With ωB97M-V/SMD//B3LYP-D4, we obtain for the aqueous cleavage of the Si-H bond of SiH2(NH2)-H (a cluster model of hydrogen-rich nitride or polysilazane) by F⁻ (3 further explicit waters, etchant at 1 mol/L, associative path) (remark: this method missed its lab check) a ΔG(separated reactants → reactant complex) at 25 °C of 30.0 kJ/mol, a Gibbs free energy of the first transition state (Si-F bond formation) relative to the separated reactants at 25 °C of 45.1 kJ/mol, a Gibbs energy change from the separated reactants to the first intermediate (adduct) at 25 °C of 36.1 kJ/mol, a free energy of the hydrogen-transfer transition state TS2 with respect to the isolated reactants at 25 °C of 50.1 kJ/mol, a ΔG(IM2) relative to isolated reactants (adduct, T = 25 °C) of 30.7 kJ/mol and a Gibbs free energy of TS3 (Si-O bond formation) relative to the separated reactants at 25 °C of 64.5 kJ/mol.
With r2SCAN-D4/SMD//B3LYP-D4, we obtain for the oxidative attack of H2O2 together with HCl on the Si–Si bond of the silicon model cluster Si(SiH3)3-SiH3 in water (3 further explicit waters, etchant at 1 mol/L, its parts already together, one-step oxidation) (remark: this method missed its lab check) a ΔG(separated reactants → reactant complex) at 25 °C of 31.6 kJ/mol, a ΔG‡ relative to separated reactants for 2 Si-O bonds forming, Si-Si bond breaking, O-O bond breaking and 2 H transfers, 25 °C of 96.2 kJ/mol and a G(product complex) − G(separated reactants) at 25 °C of -431.5 kJ/mol.
Calculations on the aqueous cleavage of the Ge-O bond of Ge(GeH3)2(OH)-OGeH3 (a cluster model of germanium's native oxide) by F⁻ (3 further explicit waters, etchant at 1 mol/L, associative path) with ωB97M-V/SMD//B3LYP-D4 (remark: this method missed its lab check) yield a ΔG(separated reactants → reactant complex) at 25 °C of 28.0 kJ/mol, a Gibbs free energy of the first transition state (Ge-F bond formation) relative to the separated reactants at 25 °C of 47.7 kJ/mol, a ΔG(INT) vs. separated reactants (adduct, 25 °C) of 38.9 kJ/mol, a Gibbs free energy ΔG at 25 °C of the second transition state, in which the Ge–O bond breaks and H is transferred, referenced to infinitely separated reactants of 77.1 kJ/mol and a G(product complex) − G(separated reactants) at 25 °C of 60.2 kJ/mol.
With PBE0-D3(BJ)/SMD//B3LYP-D4, we obtain for the aqueous cleavage of the Si-O bond of Si(OH)2-O in the ring Si(OH)2O(SiH2O)2 (a cluster model of strained SiO2) by HF2⁻ with NH4⁺ (3 further explicit waters, etchant at 1 mol/L, its parts already together, associative path) (remark: this method missed its lab check) a ΔG(separated reactants → reactant complex) at 25 °C of 6.3 kJ/mol, a Gibbs free energy of the first transition state (Si-F bond formation and H transfer) relative to the separated reactants at 25 °C of 42.1 kJ/mol, a ΔG(INT) vs. separated reactants (adduct, 25 °C) of 26.7 kJ/mol, a ΔG‡ of TS2 (Si–O scission with 2 H transfers, 25 °C) measured from the separated reactants of 52.6 kJ/mol and a G(product complex) − G(separated reactants) at 25 °C of -7.7 kJ/mol.
With ωB97M-V/C-PCM//B3LYP-D4, we obtain for the splitting of the Ti–N bond of Ti(OH)3-NHTi(OH)3 (a molecular model of the oxidised surface of titanium nitride) on reaction with NH3 in water (3 further explicit waters, etchant at 1 mol/L, a path on which the metal first binds the new group) (remark: this method missed its lab check; includes the metal's uptake of water; the metal may hold too few waters; forms with a further bridge, which can be much lower, were left out) a ΔG(separated reactants → reactant complex) at 25 °C of -42.2 kJ/mol, a Gibbs free energy of the first transition state (Ti-N bond formation) relative to the separated reactants at 25 °C of -21.0 kJ/mol, a ΔG(INT) relative to isolated reactants (bond unbroken, new metal-bound group other than H₂O, T = 25 °C) of -45.3 kJ/mol and a G(product complex) − G(separated reactants) at 25 °C of -94.7 kJ/mol.
With PBE0-D3(BJ)/SMD//B3LYP-D4, we obtain for the aqueous cleavage of the Si-O bond of Si(OSiH3)2(O⁻)-OSiH3 (a cluster model of SiO2 in an alkali) by HF2⁻ (3 further explicit waters, etchant at 1 mol/L, associative path) (remark: this method missed its lab check; continuum solvation is poor at so high a charge) a ΔG(separated reactants → reactant complex) at 25 °C of 0.5 kJ/mol, a Gibbs free energy of the first transition state (Si-F bond formation) relative to the separated reactants at 25 °C of 25.8 kJ/mol, a ΔG(INT) vs. separated reactants (adduct, 25 °C) of 2.9 kJ/mol, a free energy of the second transition state (Si–O bond breaking) relative to the isolated reactants at 25 °C of 50.6 kJ/mol and a G(product complex) − G(separated reactants) at 25 °C of 7.9 kJ/mol.
Calculations on Si–Si bond cleavage in the silicon cluster model SiH2(OH)-SiH3 by HF2⁻ in the presence of NH4⁺ in aqueous solution (3 further explicit waters, etchant at 1 mol/L, its parts already together, associative path) with DLPNO-CCSD(T)/CBS//B3LYP-D4 plus ωB97M-V/SMD solvation (remark: this method missed its lab check) yield a ΔG(separated reactants → reactant complex) at 25 °C of 27.9 kJ/mol, a Gibbs energy change from the separated reactants to the first intermediate (adduct) at 25 °C of 22.3 kJ/mol, a ΔG(separated reactants → transition state 2) for forming the Si–F bond at 25 °C of 71.2 kJ/mol, a ΔG(IM2) relative to isolated reactants (adduct, T = 25 °C) of 48.0 kJ/mol, a ΔG of the third saddle point relative to separated reactants, breaking of the Si-Si bond, 25 °C of 80.1 kJ/mol and a relative Gibbs energy of IM3 at 25 °C (bond broken, new group bound to the center, separated reactants = 0) of 49.1 kJ/mol.
With ωB97M-V/SMD//B3LYP-D4, we obtain for the aqueous cleavage of the Si-O bond of Si(CF3)(OH)2-OSiH3 (a cluster model of a low-k film or a silane's monolayer) by H3PO4 (3 further explicit waters, etchant at 1 mol/L, associative path) (remark: this method missed its lab check) a ΔG(separated reactants → reactant complex) at 25 °C of 18.6 kJ/mol, a Gibbs free energy of the first transition state (Si-O bond formation) relative to the separated reactants at 25 °C of 31.4 kJ/mol, a Gibbs energy change from the separated reactants to the first intermediate (adduct) at 25 °C of 25.7 kJ/mol, a ΔG(IM2) relative to isolated reactants (adduct, T = 25 °C) of 37.3 kJ/mol, a free energy of the third transition state (Si-O bond breaking) with respect to the isolated reactants at 25 °C of 47.3 kJ/mol and a G(product complex) − G(separated reactants) at 25 °C of 28.7 kJ/mol.
With ωB97M-V/C-PCM//B3LYP-D4, we obtain for the Al-Sb hydrolysis step in acidic wet etching of AlSb (modeled by the AlCl2(H2O)-SbH2 cluster) with aqueous H3O⁺ (3 further explicit waters, etchant at 1 mol/L, hydrolysis) (remark: this method missed its lab check; includes the metal's uptake of water; the metal may hold too few waters) a ΔG(separated reactants → reactant complex) at 25 °C of 31.5 kJ/mol, a G_rel(TS) referenced to separated reactants, Al-Sb bond cleavage plus H transfer, 25 °C of 32.1 kJ/mol and a G(product complex) − G(separated reactants) at 25 °C of -92.2 kJ/mol.
With LC-ωPBE-D3(BJ)/SMD//B3LYP-D4, we obtain for the combined attack of HF and H3O⁺ in water that cleaves the Nb–N bond of the oxidized niobium nitride surface model NbO(OH)2-NHNbO(OH)2 (3 further explicit waters, etchant at 1 mol/L, its parts already together, a path on which the metal first binds the new group) (remark: this method missed its lab check; includes the metal's uptake of water; the metal may hold too few waters; forms with a further bridge, which can be much lower, were left out) a ΔG(separated reactants → reactant complex) at 25 °C of -89.7 kJ/mol, a Gibbs free energy of the first transition state (Nb-F bond formation and H transfer) relative to the separated reactants at 25 °C of -79.3 kJ/mol and a free energy of the second transition state (Nb–N bond breaking) relative to the isolated reactants at 25 °C of -101.7 kJ/mol.
With r2SCAN-D4/SMD//B3LYP-D4, we obtain for H3PO4-mediated Sn–O bond scission in the SnO2 model cluster Sn(OH)3-OSn(OH)3 in water (1 further explicit water, etchant at 1 mol/L, a path on which the metal first binds the new group) (remark: this method missed its lab check; includes the metal's uptake of water; the metal may hold too few waters; forms with a further bridge, which can be much lower, were left out) a ΔG(separated reactants → reactant complex) at 25 °C of -35.4 kJ/mol, a ΔG(INT1) at 25 °C relative to separated reactants (scissile bond intact, incoming non-water ligand coordinated to the metal) of -84.6 kJ/mol, a free energy of the hydrogen-transfer transition state TS2 with respect to the isolated reactants at 25 °C of -67.7 kJ/mol, a second-intermediate free energy referenced to the free reactants (bond not yet broken, entering group other than water bonded to the metal, 25 °C) of -77.1 kJ/mol and a G(product complex) − G(separated reactants) at 25 °C of -38.1 kJ/mol.
With DLPNO-CCSD(T)/CBS//B3LYP-D4 plus ωB97M-V/SMD solvation, we obtain for the aqueous cleavage of the Si-As bond of SiH2(OH)-AsH2 (a cluster model of arsenic-doped silicon) by acid hydrolysis with H3O⁺ (3 further explicit waters, etchant at 1 mol/L, associative path) (remark: this method missed its lab check; probably too high, as the hydronium must stay beside the bond) a ΔG(separated reactants → reactant complex) at 25 °C of 34.2 kJ/mol, a relative Gibbs energy of transition state 1 with respect to the separated reactants, 2 H transfers, at 25 °C of 93.3 kJ/mol, a Gibbs energy at 25 °C of intermediate 1 (bond not yet cleaved) with respect to the infinitely separated reactants of 68.2 kJ/mol, a ΔG(IM2) relative to isolated reactants (adduct, T = 25 °C) of 39.2 kJ/mol and a G(product complex) − G(separated reactants) at 25 °C of -23.4 kJ/mol.
With r2SCAN-D4/SMD//B3LYP-D4, we obtain for Sn-N cleavage by F⁻(aq) in SnF3-NHSn(OH)3 (oxidized Sn nitride surface, cluster model) (3 further explicit waters, etchant at 1 mol/L, a path on which the metal first binds the new group) (remark: this method missed its lab check; includes the metal's uptake of water; the metal may hold too few waters; forms with a further bridge, which can be much lower, were left out) a ΔG(separated reactants → reactant complex) at 25 °C of -182.6 kJ/mol, a Gibbs free energy of the first transition state (Sn-F bond formation) relative to the separated reactants at 25 °C of -148.3 kJ/mol, a ΔG(INT) relative to isolated reactants (bond unbroken, new metal-bound group other than H₂O, T = 25 °C) of -225.9 kJ/mol, a second-transition-state Gibbs free energy relative to the reactant asymptote, Sn-O forms and Sn-N breaks, 25 °C of -114.5 kJ/mol and a G(product complex) − G(separated reactants) at 25 °C of -223.0 kJ/mol.
With PBE0-D3(BJ)/SMD//B3LYP-D4, we obtain for the aqueous cleavage of the Sn-O bond of Sn(OH)3-OSn(OH)2CH3 (a cluster model of a tin-oxo resist) by OH⁻ (3 further explicit waters, etchant at 1 mol/L, hydrolysis) (remark: this method missed its lab check; includes the metal's uptake of water; the metal may hold too few waters; forms with a further bridge, which can be much lower, were left out) a ΔG(separated reactants → reactant complex) at 25 °C of -80.0 kJ/mol, a relative Gibbs free energy of the Sn–O cleavage TS at 25 °C (separated reactants = 0) of -47.1 kJ/mol and a G(product complex) − G(separated reactants) at 25 °C of -61.8 kJ/mol.
Calculations on the GaCl2(H2O)-NH2 + Br2 reaction in water (Ga–N bond oxidation, cluster model of GaN) (3 further explicit waters, etchant at 1 mol/L, multistep oxidation) with r2SCAN-D4/SMD//B3LYP-D4 (remark: this method missed its lab check; includes the metal's uptake of water; the metal may hold too few waters) yield a ΔG(separated reactants → reactant complex) at 25 °C of 23.7 kJ/mol, a G_rel(INT1), separated-reactant reference, intact bond and no new group other than water on the metal, 25 °C of 16.8 kJ/mol, a G(INT2) − G(separated reactants), bond intact, oxidant split, no new ligand other than H2O on the metal, 25 °C of 28.3 kJ/mol, a Gibbs free energy of TS3 (Ga-Br bond formation) relative to the separated reactants at 25 °C of 52.0 kJ/mol, a Gibbs energy of the third intermediate relative to the separated reactants (with the bond whole and a new group other than water on the metal after the oxidant has split, 25 °C) of 31.4 kJ/mol and a G(product complex) − G(separated reactants) at 25 °C of 23.5 kJ/mol.
Calculations on the aqueous cleavage of the Sn-O bond of Sn(OH)F2-OSn(OH)3 (a cluster model of SnO2) by HCl (3 further explicit waters, etchant at 1 mol/L, its parts already together, a path on which the metal first binds the new group) with PBE0-D3(BJ)/SMD//B3LYP-D4 (remark: this method missed its lab check; includes the metal's uptake of water; the metal may hold too few waters; forms with a further bridge, which can be much lower, were left out) yield a ΔG(separated reactants → reactant complex) at 25 °C of -105.6 kJ/mol, a Gibbs free energy of the first transition state (Sn-Cl bond formation) relative to the separated reactants at 25 °C of -80.1 kJ/mol, a ΔG(INT) relative to isolated reactants (bond unbroken, new metal-bound group other than H₂O, T = 25 °C) of -159.2 kJ/mol, a free energy of the second transition state (Sn–O bond breaking) relative to the isolated reactants at 25 °C of -103.4 kJ/mol and a G(product complex) − G(separated reactants) at 25 °C of -130.9 kJ/mol.